Simulation summary

According to MACE-MPA-0 (machine-learned potential), Ti$_{3}$Ir$_{2}$Zn$_{3}$ in P$\bar{6}$2m has a mean atomic volume of 15.7 A^3/atom.